Simulation summary

With HSE06 (partly with r²SCAN force constants) + T-matrix and Boltzmann transport, we obtain for the hydrogen interstitial in wurtzite ZnO in P6₃mc, No. 186 (q = +1, n_def = 1 × 10²⁰ cm⁻³, no scattering by free carriers) (remark: the same calculation in r2SCAN missed its lab check on dopants that give free carriers; the defect's scattering is probably a little low; rough, as an atom is too loosely held to be harmonic) an avg. phonon-defect scattering rate (ΔIFC only, f = 1.5 THz) of 55 ns⁻¹, an avg. phonon-defect scattering rate (ΔIFC only, f = 2 THz) of 130 ns⁻¹, an avg. phonon-defect scattering rate (ΔIFC only, f = 3 THz) of 59 ns⁻¹ and an avg. phonon-defect scattering rate (ΔIFC only, f = 4 THz) of 56 ns⁻¹.